Calculated properties

## RhSn (space group No. 189), without spin polarization
r2SCAN results
heat of formation: -0.5 eV atom⁻¹

## CaPbTi$_{2}$O$_{6}$ (space group No. 26)
r2SCAN results
magnetization M: 0.0 μ_B/atom

## cubic perovskite AgMgF$_{3}$ (space group No. 221)
r2SCAN results
heat of formation: -2.8 eV atom⁻¹

## TlFeS2 (space group C2/m)
r2SCAN results
electron effective mass for density of states calculations: 4.22 m₀
smallest principal value of the conduction-band effective mass tensor: 3.09 m₀
effective electron mass m$_{n}$* in the direction of largest mass: 4.43 m₀
energy of the next band above the CBM at the same k-point, relative to the CBM: 0.13 eV
DOS effective mass m$_{d}$* for holes: 3.39 m₀
smallest principal effective mass of holes: 1.16 m₀

## CsCaSb (space group P4/nmm)
r2SCAN+rVV10 results
calculated density: 3.83 g/cc
E$_{hull}$ (compound itself excluded from the hull): -113 meV atom⁻¹
cohesive energy: 2.96 eV atom⁻¹

## CsPb$_{2}$F$_{5}$ (space group No. 139)
r2SCAN+rVV10 results
magnetization M: 0.0 μ_B/atom

## ordered LiBr$_{1.5}$Cl$_{0.5}$O$_{2}$ (space group No. 1)
r2SCAN+rVV10 results
calculated density: 3.09 g/cc
E$_{hull}$ (compound itself excluded from the hull): 200 meV atom⁻¹
cohesive energy: 2.64 eV atom⁻¹

## KBeB$_{2}$N$_{3}$ (space group No. 63)
HSE06 results
heat of formation: -1.1 eV atom⁻¹

## TaAs$_{2}$S$_{2}$ (space group No. 160)
r2SCAN+D3 results
heat of formation: -0.7 eV atom⁻¹

## KNaBeI$_{4}$ (space group No. 62)
r2SCAN+rVV10 results
average volume per atom: 38 Å^3/atom

## NaLiBeF$_{4}$ (space group No. 148)
r2SCAN results
calculated minimum direct energy gap: 8.06 eV

## K$_{3}$(BH$_{4}$)$_{2}$Cl (space group No. 164)
HSE06 results
calculated band-gap energy: 7.3 eV